Simulation summary

bare Pt(111) versus amorphous SiO2 with 4.1 OH per nm², initial uptake of tricarbonyl(trimethylenemethane)ruthenium after the inhibitor butanethiol (100 Pa; a full layer wherever it stays), precursor at 10 Pa by transition-state theory on optB88-vdW//r2SCAN+rVV10 (no better than guessing on published processes) (remark: r2SCAN+rVV10 missed its lab check on sticking probabilities; first steps on ideal surfaces, not a film's selectivity; one patch of a glass that a learned potential made; the reference surface relaxed to a lower form; the slab has a lower form; this approach missed its lab check on selectivity; uptake on Pt(111) may be too low) => log10 of the uptake rate ratio of Pt(111) to SiO₂ at 150 °C -36.6